Computed values

Compound & System & Method & Remark & q_Si (IAO, ground state) [e] \\
\hline
nitrided SiO2 on the 4H-SiC{0001} faces & Si atom (bonded to 4 O at 1.60 to 1.75 Å; 2.5 Å from the defect's centre; 4.6 Å into the amorphous SiO2 from the interface at the Si face (0001) of 4H-SiC) at an O vacancy (charge +2; 5.4 Å into the amorphous SiO2 from the interface at the C face (000-1) of 4H-SiC) in a stack & DFT-HSE06 & one small model of the interface; not converged with the cell's size & 1.85 \\